First-principles data

We ran PBE0 on brookite TiO2 (+1.6% biaxial strain in the (010) plane) and found that its calculated band gap is 4.6 eV. As measured, unstrained TiO2 (brookite, Pbca) has a band gap of 3.0 eV.
When As1 Cl1 Cu1 Ga1 [I212121, no. 24] is calculated with DFT (PBE), the lattice constant a is 5.797 Å, the lattice constant b is 5.959 Å, the lattice constant c is 10.75 Å, the density is 4.356 g/cm³, the mean distance to the nearest neighbour is 2.419 Å and the shortest distance from Ga to its first shell of neighbours is 2.415 Å.
When Bi2 O4 Rb1 Tl1 [C2, no. 5] (+1% uniaxial strain along [100]) is calculated with DFT (PBE) (remark: doubtful: the k-points may have missed a band edge, or a crossing of bands), the mean electron effective mass is 0.69 electron masses.
When Bi2 Sr2 Zn1 [Ibam, no. 72] (+1.2% uniaxial strain along [001]) is calculated with DFT (r2SCAN), the longest distance from Bi to its first shell of neighbours is 2.834 Å and the mean transverse strain is -0.245 %.